Computed values

With DFT (PBEsol), we obtain for BaIrGe2 (R-3m) a calculated band gap of 0.00 eV.
Calculations on CuRhS₂ (R3̄m, No. 166) with HISS yield a calculated band gap of 2.23 eV.
Calculations on Cs₂KMoBr₆ (Fm3̄m, No. 225) (in the Cs₂KMoCl₆ lattice) with HSE06 hybrid DFT yield a calculated band gap of 3.20 eV.
With HSE06 hybrid DFT, we obtain for LiMoOsAl (F4̄3m, No. 216) (under biaxial strain of +2.4% in the (001) plane) a calculated band gap of 0.00 eV.
Calculations on HfIn2Al (I-4m2) with LDA (VWN) yield a calculated band gap of 0.00 eV.
With HSE06+D3(BJ), we obtain for In₂Ga₂STe₃ (Pm, No. 6) a calculated band gap of 0.84 eV.
With HSE06 hybrid DFT, we obtain for SrW2O6 (C2/m) (-1.5% biaxial strain in the (001) plane) a calculated band gap of 2.55 eV.
With GW (G₀W₀@PBEsol), we obtain for BaZrO₃ (P6₃/mmc, No. 194) a calculated band gap of 4.72 eV. In the lab, BaZrO3 (cubic perovskite, Pm-3m) shows a band gap of 5.3 eV.
Calculations on zinc-blende GaSb with DFT (PBEsol) (remark: doubtful: the gap is so narrow that the bands may be crossed or inverted) yield a calculated band gap of 0.03 eV. In experiments on it, the band gap is 0.75 eV (zincblende, 300 K).
Calculations on In2Al2NSb3 (P3m1) with HSEsol yield a calculated band gap of 0.00 eV.
Calculations on Hf₂SnSiO₈ (Cmm2, No. 35) with HSE06 hybrid DFT yield a calculated band gap of 4.72 eV.
With HISS, we obtain for BaYCuS3 (Cmcm) (+2.25% shear strain between [001] and [010]) a calculated band gap of 2.55 eV.